Calculated properties

Compound & Symmetry & System & Theory & Remark & Result \\
\hline
alpha-silicon nitride & - & Sb substituting for Si, 6c Wyckoff site, 4 N neighbors, mean distance 1.74 Å & G₀W₀@r²SCAN + r²SCAN relaxation energies & a charge may not be stable; the host's gap may be too narrow; not converged with the cell's size; not checked against measurements & ε(-/2-) − E_v 5.88 eV \\
gaseous GaMe(iPr) & - & name: isopropyl(methyl)gallium & binary-encounter-Bethe (BEB) theory on Hartree-Fock orbitals with an ωB97M-V threshold & not checked against measurements & ionization rate constant K_iz for Maxwellian electrons at T_e = 2 eV 8.6e-16 m³/s; ionization rate constant K_iz for Maxwellian electrons at T_e = 3 eV 4.6e-15 m³/s; ionization rate constant K_iz for Maxwellian electrons at T_e = 5 eV 2.3e-14 m³/s; ionization rate constant K_iz for Maxwellian electrons at T_e = 10 eV 1.1e-13 m³/s \\
initially bare bixbyite In2O3(111), after replacing 0.6 O per nm² by S & - & reaction O(surface) + 1/2 S2(g) → S(surface) + 1/2 O2(g), 1.78 nm² cell & rev-vdW-DF2//r²SCAN+rVV10 & not checked against measurements & integral reaction energy at this coverage, averaged from zero coverage 0.41 eV \\
amorphous In-Ga-Zn-O (In:Ga:Zn = 2:1:1) & - & O atom (bonded to 2 In, 1 Ga and 1 Zn at 1.80 to 2.53 Å), non-defective cell, melt-quench realization 4 & HSE06 on r²SCAN geometries & such values missed their lab check; a learned potential made the glass & ¹⁷O QCC (C_Q) 4.40 MHz \\
bare (110) face of tungsten & - & MoOCl4 adsorbed on a full inhibitor layer of (dimethylamino)trimethylsilane (bound by SiMe3(NMe2) → SiC5H14N* + ½ H2; 2.0 per nm²), supercell area of 1.48 nm² & r²SCAN+rVV10 & the inhibitors move aside, over an unknown barrier & nearest-neighbour distance from the molecule's Cl to surface W 2.44 angstrom; nearest-neighbour distance from the molecule's O to surface W 1.85 angstrom; nearest-neighbour distance from the molecule's Mo to surface W 2.59 angstrom; vertical distance of the precursor's Mo above the undisturbed layer's highest heavy atom -2.6 angstrom; net charge of the adsorbed molecule by Bader charge analysis -2.25 e \\
substitutional Cl at the O site in amorphous Ga2O3 & - & O site, d(Ga–O) = 1.81, 1.87, 1.92 Å in the defect-free cell & DD-PBE0 & a learned potential made the glass; not checked against measurements; one site in one model & reaction energy for filling the oxygen vacancy with ½Cl2 (charge state 0 → +1, Fermi level at the CBM, negative if favorable) 1.08 eV; reaction energy for filling the oxygen vacancy with ½Cl2 (charge state +2 → +1, Fermi level at the CBM, negative if favorable) -1.07 eV \\
gas-phase reaction MoF6 + cyclo[NHSiH2NHSiH2] → Mo(cyclo[NSiH2NHSiH2])F5 + HF & - & second reactant: a molecular model of a silazane ring of two Si; surface modeled: silicon nitride & ωB97M-V//ωB97X-D3(BJ) & not checked against measurements; a structure keeps a stray imaginary mode & singlet TS enthalpy relative to isolated reactants (T = 298 K) 57.7 kJ mol⁻¹ \\
gas-phase reaction Cu(hfac)2 + H2 → CuH(hfac) + Hhfac & - & hfac: hexafluoroacetylacetonato & ωB97M-V//PBE0-D3(BJ) & not checked against measurements; the saddle lies below the separated products; oxidative addition wasn't searched & one-step activation enthalpy at 298 K relative to the separated reactants 131.9 kJ mol⁻¹; apparent Gibbs free energy barrier of the single step at 298 K and 1 bar, relative to infinitely separated reactants 160 kJ mol⁻¹; apparent Gibbs free energy barrier of the single step at 500 K and 1 bar, relative to infinitely separated reactants 181 kJ mol⁻¹; apparent Gibbs free energy barrier of the single step at 700 K and 1 bar, relative to infinitely separated reactants 203 kJ mol⁻¹ \\
bulk HfF4 & C2/c & etch reaction HfF4(s) + 3 C2H6(g) → HfF(C2H5)3(g) + 3 HF(g) & rev-vdW-DF2//r²SCAN+rVV10 & only r2SCAN+rVV10 has a lab check's verdict & overall reaction energy per atom removed 9.26 eV \\
a-InGaZnO4 (6.9 OH/nm²) & - & C atom (bonded to H and 2 C; one of 4 alike) of intact adsorbed InCp, adsorbate coverage of 0.86 per nm² & PBEsol ΔSCF on r²SCAN+rVV10 geometries & its lab check passed, but had no case like this; one small patch, and a learned potential made the glass; the surface is metastable, as it has a lower form; partly dissociated, with a bond stretched by over 18% & C 1s XPS binding energy referred to the vacuum level of the surface before adsorption and calibrated to a single measured peak 288.54 eV \\
W(001)/o-Hf0.5Zr0.5O2/W(001) capacitor with an excess of 6.0 O/nm² & - & Al on Zr's site (3.1 Å into the orthorhombic Hf0.5Zr0.5O2 from the electrode's outer plane that the polarization points towards; nearest its centre are Al at 0.0 Å, O at 1.8 Å and O at 1.8 Å) in a stack & PBEsol on r²SCAN geometries & atoms' shifts narrowly missed their lab check; one small model of the interface; the stack has a lower, rebuilt form & defect-induced O 1s core-level binding energy shift (initial-state approximation, single atom at 1.8 Å from the defect centre, 3rd highest in value of 3 groups there) -1.11 eV; defect-induced initial-state O 1s binding-energy shift for one atom 1.8 Å from the defect center (2nd highest value among 3 site types at that distance) -0.38 eV; initial-state O 1s binding-energy shift caused by the defect (mean over 2 atoms 1.8 Å from the defect's centre, the highest in value of 3 sorts there) 0.05 eV; initial-state shift in the 1s binding energy of one oxygen atom caused by the defect centered 2.3 Å away -0.31 eV; initial-state shift in the 1s binding energy of one oxygen atom caused by the defect centered 2.8 Å away -0.08 eV; initial-state shift in the 1s binding energy of one oxygen atom caused by the defect centered 2.9 Å away 0.13 eV \\
amorphous organosilicate dielectric (SiCOH) averaging 0.67 methyl groups per silicon atom (simulated as Si27C18O45H54) & - & one H2 molecule, bottleneck geometry for a single cell: centre to nearest atom of the empty glass 1.9 Å, shortest guest–glass separation H···H 2.34 Å & PBE0-D3(BJ) on r²SCAN+rVV10 geometries & not checked against measurements; the glass is a bond-switching model & E_a for permeation (highest transition state on the easiest route through the glass vs. the free gas) 0.00 eV; diffusion activation energy E_D (maximum along the most favourable pathway through the glass, measured from the most stable site) 0.13 eV \\
aqueous complex-formation reaction Cu(H2O)4⁺ + C3H6NO3⁻ = Cu(C3H6NO3)(H2O)2⁰ + 2 H2O & - & ligand, in any protonation state: L-serinate & PBE0-D3(BJ)/SMD//B3LYP-D4 with no outer waters & the same calculation in ωB97M-V/SMD missed its lab check; the method's mean absolute error on like measurements is 8.8 log units; a structure keeps a stray imaginary mode & base-10 logarithm of the binding constant K at 25 °C 10.3 \\
gaseous NF2Cl⁻ & - & doublet, in loosely held pieces, anion of: chlorodifluoroamine & ωB97X-D3(BJ) & - & vibrational zero-point energy 0.182 eV \\
anosovite-type tantalum(V) nitride & - & As substituting for Ta, 8f site, 6-fold N coordination, ⟨d⟩ = 2.09 Å & DFT (r2SCAN) & - & Bader charge on As for defect charge state q = +4 2.35 e; Bader charge on As for defect charge state q = 0 2.25 e; Bader charge on As for defect charge state q = -2 1.63 e \\
CaGaSn & P63/mmc & crystal structure from r2SCAN & DFT (r2SCAN) & - & G/A (ballistic) across (0001) 0.0801 ×10¹⁵ S/m²; G/A (ballistic) across (10-10) 0.0703 ×10¹⁵ S/m²; G/A (ballistic) across (11-20) 0.0680 ×10¹⁵ S/m²; G/A (ballistic) across (10-11) 0.0716 ×10¹⁵ S/m² \\